compound; space group; functional; result
La5RuIn; P4/mmm; DFT-r2SCAN; "electric field gradient V_zz at Ru -2.51 ×10²¹ V/m²; η of the EFG at Ru 0.00; absolute value of eQV_zz/h at the ruthenium nucleus 27.9 MHz; position of the highest-frequency peak in the ruthenium NQR spectrum 8.36 MHz; electric field gradient V_zz at In -2.34 ×10²¹ V/m²; η of the EFG at In 0.00"
LaIrZn2Al; Imm2; DFT-r2SCAN; "5d orbital population per La atom (occupied states) 2.3; centre of gravity of the occupied La 5d states with respect to the Fermi energy -2.56 eV; 4f orbital population per La atom (occupied states) 0.2; centre of gravity of the occupied La 4f states with respect to the Fermi energy -1.68 eV; 5d orbital population per Ir atom (occupied states) 8.3; centre of gravity of the occupied Ir 5d states with respect to the Fermi energy -2.60 eV"
C7H6ClNO5; P21; DFT-HSE06; "theoretical minimum vertical gap between the valence and conduction bands 4.96 eV; theoretical band-gap energy (incl. SOC) 4.92 eV"
Mg6Ir5In; Cmmm; DFT-r2SCAN; "real permittivity ε′ at 633 nm -11; dielectric loss factor ε″ at 633 nm wavelength 20"
Ta4C3; R3m; DFT-r2SCAN; "unscreened Drude plasma frequency ħω_p 2.09 eV; minimum unscreened ħω_p over polarizations 1.83 eV; lowest plasmon frequency 23.54 eV; opaque-surface solar absorptance α_sol 44 %; light transmittance τ_v of a 10 nm layer 23 %; hyperbolic bandwidth 0.00 eV"
GdMnFeGe2; I-4m2; DFT-r2SCAN; formation energy -0.5 eV/atom
CuIn5Te8; C2; r²SCAN+rVV10; elastic tensor component C46 0.0 GPa
Dy4MgRh; F-43m; DFT-r2SCAN; "colour parameter L* 80; a* value -2; CIELAB b* -1; C* 3"